compound, symmetry, system, theory, remark, result, experimental value
ordered LuTa0.5Nb0.5O4, C2, periodic 1/1 multilayer, HSE06+BSE, doubtful, binding energy of the first direct exciton 1.031 eV; first bright exciton energy E_X 5.075 eV; refractive index n at 589 nm with electron-hole interaction 2.216, -
HfZrO4, Pm, 1 + 1 superlattice, HSE06+BSE, -, binding energy of the first direct exciton 0.578 eV; refractive index n at 589 nm with electron-hole interaction 2.331, -
VSe2H, -, sheet, HSE06+BSE, -, binding energy of the first direct exciton 0.556 eV; first bright exciton energy E_X 2.063 eV, -
ZrTiO4, Pmmm, 1 + 1 superlattice, HSE06+BSE, -, binding energy of the first direct exciton 0.450 eV; refractive index n at 589 nm with electron-hole interaction 2.480, "ZrTiO4 (Pbcn): refractive index 2.2 (film, at 500 nm)"